| crystal | case | functional | remark | log10 of the rate constant of crossing the barrier in s⁻¹ (from the adsorbed state, 25 °C) |
|---|---|---|---|---|
| H-terminated Si(100)-(2×1), one H per dimer atom | etch step (*Si)2(*SiH)SiF + HF(g) + HF(g) → (*Si)2SiF2 + *SiH2 + HF(g) (HF breaking the Si-Si dimer bond, with a second HF as the proton's relay), 1.18 nm² cell | transition-state theory on RPBE//r2SCAN+rVV10 | r2SCAN+rVV10 missed its lab check on barriers | -12.2 |